Calculated properties

compound & system & method & remark & result \\
\hline
polar orthorhombic (Pca21) HfO2 with Er on 6.25% of the cation sites and compensating vacancies on 1.56% of the O sites & stress-free, one quasi-random Hf30Er2O63 cell, single domain, axis 1 the long one and 3 along the polarization as counted from fluorite & DFT-r2SCAN & not checked against measurements & d33 piezoelectric coefficient -1.6 pm/V; d31 piezoelectric coefficient -3.1 pm/V; d32 piezoelectric coefficient -1.8 pm/V; d15 piezoelectric coefficient -3.1 pm/V; d24 piezoelectric coefficient 6.6 pm/V; effective piezoelectric coefficient d33,f of a clamped film along c -3.04 pm/V \\
Mg/Ti co-substituted wurtzite GaN with cation-site fractions of 25% Mg and 25% Ti & stress-free, Ga24Mg12Ti12N48 SQS supercell, one configuration, monodomain & DFT-HSE06 & the same calculation in r2SCAN+rVV10 missed its lab check & d33 piezoelectric coefficient 7.9 pm/V; d31 piezoelectric coefficient -3.1 pm/V; d15 piezoelectric coefficient -2.3 pm/V; effective piezoelectric coefficient d33,f of a clamped film along c 5.11 pm/V \\
Sr/Zr co-substituted wurtzite GaN with cation-site fractions of 25% Sr and 25% Zr & stress-free, Ga24Sr12Zr12N48 SQS supercell, one configuration, monodomain & DFT (LDA) & the same calculation in r2SCAN+rVV10 missed its lab check & d33 piezoelectric coefficient 20.8 pm/V; d31 piezoelectric coefficient -7.8 pm/V; d15 piezoelectric coefficient -7.6 pm/V; effective piezoelectric coefficient d33,f of a clamped film along c 11.87 pm/V \\
Ca/Zr co-substituted wurtzite AlN with cation-site fractions of 12.5% Ca and 12.5% Zr & stress-free, Al36Ca6Zr6N48 SQS supercell, one configuration, monodomain & DFT-HSE06 & the same calculation in r2SCAN+rVV10 missed its lab check & d33 piezoelectric coefficient 13.5 pm/V; d31 piezoelectric coefficient -5.1 pm/V; d15 piezoelectric coefficient -3.0 pm/V; effective piezoelectric coefficient d33,f of a clamped film along c 8.41 pm/V \\